Calculated properties

r²SCAN+rVV10 gives the reaction N-Ti(NMe2)3* + N2H4 → N-Ti(NMe2)2(NHNH2)* + HNMe2 (co-reactant's ligand exchange; following N-H* + Ti(NMe2)4 → N-Ti(NMe2)3* + HNMe2; the grafted Ti is bonded to one NH of the surface) on β-Si3N4(0001) with 6.0 NH2 and 6.0 NH per nm² (1.50 nm² cell) an energy of the slab's highest occupied state with respect to vacuum after reaction and desorption of any gaseous byproduct of -4.31 eV, a slab LUMO energy relative to vacuum after the reaction step (any gaseous product removed) of -1.38 eV and a shift in the cell's dipole toward the vacuum after the step and purge of any gaseous product, referenced to the pre-step surface of -0.08 e Å.
r²SCAN+rVV10 gives the reaction Al-O-H* + GaMe3 → Al-O-GaMe2* + CH4 (next cycle's ligand exchange; following O-H* + AlMe3 → O-AlMe2* + CH4 and then O-AlMe2* + H2O → O-AlMe(OH)* + CH4 and then O-AlMe(OH)* + H2O → O-Al(OH)2* + CH4; the grafted Al is bonded to one O and one OH of the surface) on (101) face of α-cristobalite (SiO2) bearing 4.9 single silanols (≡Si–OH) per square nanometre (1.63 nm² cell) (remark: the reference surface relaxed to a lower form; the starting fragment isn't quite the equation's) an E_HOMO (slab, vs. vacuum, before reaction) of -7.58 eV, an E_LUMO − E_vac of the slab before reaction of -1.37 eV and an outward dipole moment of the cell at the transition state relative to the unreacted surface of 0.14 e Å.